Simulation summary

Task: estimate the PBE+U result for Mg5Eu9Ni4 [P4/mmm].
Answer: net magnetization 3.67 μB/atom

Q: What does PET-OMat-S (machine-learned potential) give for trigonal CdMnS2 [P3m1] (remark: not the ground state)?
A: The energy difference ΔE with respect to the Cm phase is 11.71 meV per atom.

Task: estimate the EAM (force field) result for tetragonal PtCu3Al4 [P4/mmm] (-1.5% biaxial strain in the (001) plane) (remark: doubtful: it relaxed to a cell whose proportions differ from the given one's by over 8%).
Answer: strain energy 1.366 meV per atom and average in-plane stress (tensile positive) -0.902 GPa

Q: What does DFT-PBEsol give for monoclinic CdZnW2O8 [P2] (at 10 GPa)?
A: The lattice parameter a is 4.744 Å, the b is 5.687 Å, the length of lattice vector c is 4.933 Å, the density ρ is 8.403 g cm⁻³, the mean nearest-neighbour distance is 1.877 Å and the d_min(Zn–first shell) is 2.012 Å.